Computed values

According to PBE, a (010)-oriented surface of HfGe2 (hafnium digermanide) (space group Cmcm, #63) (14.7 Å slab) has a density of states within about 0.2 eV of the Fermi level of 0.336 states/eV per atom. At the RPBE level, a (11-20)-oriented surface of TiWC2 (space group R-3m, #166) (9.1 Å slab) shows a density of states within about 0.2 eV of the Fermi level of 0.367 states/eV per atom. At the PBE level, the (100) surface of TiMoGe2Si2 (space group C2) (8.4 Å film) shows a density of states within about 0.2 eV of the Fermi level of 0.552 states/eV per atom. At the PBE level, a (100)-oriented surface of TaSiAs (space group P4/nmm, #129) (5.2 Å slab) shows a density of states within about 0.2 eV of the Fermi level of 0.779 states/eV per atom. According to PBEsol, PtGe2 (space group Pnnm) has a density of states within about 0.2 eV of the Fermi level of 0.351 states/eV per atom. According to LDA, a (010)-oriented surface of NbTaVC3 (space group Imm2, #44) (6.6 Å slab) has a density of states within about 0.2 eV of the Fermi level of 0.491 states/eV per atom. At the PBEsol level, the (0001) surface of Ru3Ga (space group P63/mmc) (4.3 Å film) shows a density of states within about 0.2 eV of the Fermi level of 1.140 states/eV per atom. According to PW91, a (001)-oriented surface of orthorhombic Sn2Ni3 (4.1 Å slab) has a density of states within about 0.2 eV of the Fermi level of 0.981 states/eV per atom.